Computed values

r²SCAN+rVV10 predicts that the tetragonal (P42/nmc) phase of Hf$_{0.25}$Zr$_{0.75}$O$_2$ doped with Mg on 3.12% of cation sites, with 1.56% of the O sites vacant for charge compensation (fully relaxed, single Zr$_{24}$Hf$_7$MgO$_{63}$ SQS) (remark: this method missed its lab check) has a mean static permittivity (at fixed strain) of 51.9, a lowest principal static permittivity (at fixed strain) of 18.9, a middle principal static permittivity (at fixed strain) of 66.0 and a highest principal static permittivity (at fixed strain) of 70.7.
DFT-LDA gives a Ruddlesden-Popper Sr$_4$Ti$_3$O$_{10}$ supercell (2 f.u.) in which Hf replaces 2 of the Ti atoms (most stable ordering found, relaxed to zero stress, space group P21/c, a ≤ b in the undistorted Ruddlesden-Popper cell, single domain at 0 K, clamped lattice) (remark: the same calculation in r2SCAN+rVV10 missed its lab check; the Ruddlesden-Popper cell can't hold tilts that may lower it; functionals disagree over twofold along one direction) a mean static permittivity of 108, a static permittivity along a of 150, a static permittivity along b of 150 and a static permittivity along c of 25.7.
DFT-LDA gives an anatase TiO$_2$ supercell of 16 formula units with 1 W substituting for Ti and 2 N for O (minimum-energy configuration found, unstressed, SG Pm, ideal anatase axes a ≤ b, single-domain, T = 0 K, clamped strain) (remark: the same calculation in r2SCAN+rVV10 missed its lab check) a mean static permittivity of 45.2, a static permittivity along a of 50.9, a static permittivity along b of 57.1 and a static permittivity along c of 27.4.
r²SCAN+rVV10 gives lanthanum-doped tetragonal HfO$_2$ (P42/nmc) with a dopant cation fraction of 12.5%, compensating oxygen vacancies at a site fraction of 3.12% and the dopants filling neighboring cation planes one by one along the polar phase's c direction (Hf$_{28}$La$_4$O$_{62}$ supercell, zero stress) (remark: this method missed its lab check; the tetragonal cell is distorted, and is tetragonal only on average; the cell is held, and may deform if free; the atoms moved further after the cell was relaxed, which leaves some stress) a mean static permittivity (at fixed strain) of 38.2, a lowest principal static permittivity (at fixed strain) of 26.7, a middle principal static permittivity (at fixed strain) of 34.3 and a highest principal static permittivity (at fixed strain) of 53.7.
DFT-LDA gives CaTiO$_3$ in the perovskite structure with 2 Bi and 2 Sc substituting for Ca and Ti, respectively, per 8 f.u. (single-domain crystal at 0 K modeled by one zero-stress SQS, strain held fixed, space group P1, pseudocubic lattice constants a ≤ b ≤ c) (remark: the same calculation in r2SCAN+rVV10 missed its lab check; the perovskite cell's tilts and polarity may come from its cation order; the cell is polar, so this may be a frozen ferroelectric's response; r2SCAN+rVV10 overestimates undoped CaTiO3's permittivity) a mean static permittivity of 98.8, a static permittivity along a of 97.8, a static permittivity along b of 122 and a static permittivity along c of 76.4.
DFT (PBEsol) gives P21/c HfO$_2$ with 12.5% of the cations replaced by Ho, charge-balanced by O vacancies at 3.12% site concentration (fully relaxed, single Hf$_{28}$Ho$_4$O$_{62}$ SQS) a mean static permittivity (at fixed strain) of 18.0, a lowest principal static permittivity (at fixed strain) of 15.5, a middle principal static permittivity (at fixed strain) of 18.4 and a highest principal static permittivity (at fixed strain) of 20.1.
DFT (PBEsol) predicts that Ruddlesden-Popper Sr5Ti4O13 with 2 Ca for Sr in 2 formula units (lowest arrangement found, stress-free, space group Cc, the ideal Ruddlesden-Popper cell's axes a ≤ b, single domain at 0 K and fixed strain) (remark: the same calculation in r2SCAN+rVV10 missed its lab check; a very soft mode makes the permittivity uncertain along one axis; functionals disagree over twofold along one direction; the cell is polar, so this may be a frozen ferroelectric's response) has a mean static permittivity of 370, a static permittivity along a of 530, a static permittivity along b of 530 and a static permittivity along c of 51.1.
r2SCAN meta-GGA gives monoclinic (P21/c) ZrO$_2$ with La on 6.25% of cation sites and Cl on 3.12% of anion sites (fully relaxed, single Zr$_{30}$La$_2$O$_{62}$Cl$_2$ SQS) a mean static permittivity (at fixed strain) of 21.7, a lowest principal static permittivity (at fixed strain) of 18.3, a middle principal static permittivity (at fixed strain) of 22.9 and a highest principal static permittivity (at fixed strain) of 23.9.
r²SCAN+rVV10 predicts that Y/Cl co-substituted polar orthorhombic ZrO$_2$, Y at 6.25% of the cation sublattice and Cl at 3.12% of the anion sublattice (fully relaxed, single Zr$_{30}$Y$_2$O$_{62}$Cl$_2$ SQS) has a mean static permittivity (at fixed strain) of 25.9, a static permittivity along the long axis a (at fixed strain) of 22.2, a static permittivity along b (at fixed strain) of 27.2 and a static permittivity along the polar axis c (at fixed strain) of 28.2.
DFT-LDA predicts that a Ruddlesden-Popper Sr$_5$Ti$_4$O$_{13}$ supercell (2 f.u.) containing 1 La on the Sr sublattice and 1 Al on the Ti sublattice (lowest-energy configuration located, stress-free, space-group symmetry C2, ideal Ruddlesden-Popper axes with a ≤ b, clamped single domain at 0 K) (remark: the same calculation in r2SCAN+rVV10 missed its lab check; a very soft mode makes the permittivity uncertain along one axis; functionals disagree on whether it's polar; the cell is polar, so this may be a frozen ferroelectric's response; its symmetry isn't settled) has a mean static permittivity of 100, a static permittivity along a of 163, a static permittivity along b of 104 and a static permittivity along c of 33.2.
DFT (PBEsol) predicts that P42/nmc-phase HfO$_2$ with 3.12% Al and 3.12% Sc cation substitution, compensated by vacancies on 1.56% of the O sites (fully relaxed, single Hf$_{30}$AlScO$_{63}$ SQS) (remark: the same calculation in r2SCAN+rVV10 missed its lab check; the tetragonal cell is distorted, and is tetragonal only on average) has a mean static permittivity (at fixed strain) of 30.6, a lowest principal static permittivity (at fixed strain) of 20.6, a middle principal static permittivity (at fixed strain) of 32.9 and a highest principal static permittivity (at fixed strain) of 38.4.
DFT-LDA gives an anatase cell of 16 TiO$_2$ units with 1 Bi and 1 Ta occupying Ti positions (minimum-energy configuration among those examined, no residual stress, sp. gr. P1, anatase parent-cell axes (a ≤ b), monodomain at constant strain and 0 K) (remark: the same calculation in r2SCAN+rVV10 missed its lab check; the cell is polar, so this may be a frozen ferroelectric's response) a mean static permittivity of 49.0, a static permittivity along a of 40.9, a static permittivity along b of 80.8 and a static permittivity along c of 25.5.